Computed values

1. MgCdZnSe3 in P63mc: hybrid DFT (HSE06) CBM effective mass 0.14 m_0
2. Ti3NSe in Cmcm, (110) surface, 12.2 Å film: DFT-PBEsol E_surf 1.86 J m-2
3. Bi₂AgO₃F in P2₁/m: DFT-PBEsol ΔEf -1.21 eV per atom
4. Pb₂RuLiO₆ in P2₁/c, S on the O site (S_O) (site 3 of 3), sublattice concentration 1/24: hybrid DFT (HSE06) (remark: doubtful: it includes the strain energy of another functional's geometry) substitution energy E_sub 1.84 eV
5. BaTiO3 in C2221, Mo substituting for Ti (site 1 of 2), 1 in 6: DFT-PBEsol (remark: doubtful: the cell isn't fully relaxed) total magnetic moment per cell 0.487 Bohr magnetons, maximum spin magnetic moment on a single atom 0.205 Bohr magnetons
6. Pt5AlSi in P4/mmm: BLYP average DOS within approximately ±0.4 eV of the Fermi level 0.443 states/eV per atom
7. Cs2LiBi in Cmcm, Sn substituting for Bi, 1 in 8: hybrid DFT (HSE06) (remark: doubtful: the step to a band edge, which was taken from another method's bands, may not hold here) theoretical largest gap near EF 0.571 eV, theoretical energy separation between the highest filled and lowest empty states 0.571 eV
8. Ca3Au2Zn2Sb4 in P-3m1, neutral Sb-on-Zn antisite, 44-atom cell: hybrid DFT (HSE06) average DOS within approximately ±0.4 eV of the Fermi level 0.115 states/eV per atom
9. SnAg in I4/m: PET-OMat-S (machine-learned potential) V/N 23.1 A^3/atom
10. (100) Cu₅Ge surface in C2/m, 7.6 Å thin film: HSE12s theoretical bandgap energy 0.00 eV
11. (101) AlBaGeF surface in P4/nmm, 11.6 Å thin film: r²SCAN+SOC (remark: doubtful: it includes the strain energy of another functional's geometry) E_surf 0.70 J m-2
12. (100) Cu₂Ag₂Co₃ surface in I4mm, 6.6 Å thin film: DFT (r2SCAN) electron work function 4.33 eV